DFT results

hcp Cu (P63/mmc), (0001) surface, 4.1 Å film; LDA; near-Fermi-level density of states (DOS, window half-width ≈ 0.2 eV): 0.293 states/eV per atom
BaMgSi (P4/nmm); r²SCAN+rVV10; near-Fermi-level density of states (DOS, window half-width ≈ 0.2 eV): 0.097 states/eV per atom
Fe2PCl (P4mm); rev-vdW-DF2; near-Fermi-level density of states (DOS, window half-width ≈ 0.2 eV): 0.672 states/eV per atom; average Fermi velocity: 2.321 10⁵ m/s; spin polarization around the Fermi energy: -23.64 %; highest spin moment of any atom: 2.077 Bohr magnetons
tetragonal LaC<sub>2</sub>; r2SCAN; near-Fermi-level density of states (DOS, window half-width ≈ 0.2 eV): 0.327 states/eV per atom; average Fermi velocity: 7.545 10⁵ m/s
Ba<sub>2</sub>N(11-20) surface (R-3m), 7.9 Å film; r2SCAN; near-Fermi-level density of states (DOS, window half-width ≈ 0.2 eV): 0.457 states/eV per atom
AuAg(11-20) surface (R-3m), 4.4 Å film; WC; near-Fermi-level density of states (DOS, window half-width ≈ 0.2 eV): 0.276 states/eV per atom
ZrTe<sub>2</sub> (P-3m1); PBE+D3(BJ); near-Fermi-level density of states (DOS, window half-width ≈ 0.2 eV): 0.337 states/eV per atom; average Fermi velocity: 5.361 10⁵ m/s
rhombohedral Sb (R-3m); optB86b-vdW (remark: doubtful); near-Fermi-level density of states (DOS, window half-width ≈ 0.2 eV): 0.063 states/eV per atom